When the (112̄0) surface of AuKCl₂ in No. 194 (9.9 Å film) is calculated with WC, the VBM depth below vacuum is 5.8 eV. We ran DFT-PBEsol on the (100) surface of SrMg2PtGe in I4mm (4.4 Å film) and found that its surface formation energy is 1.0 J/m2.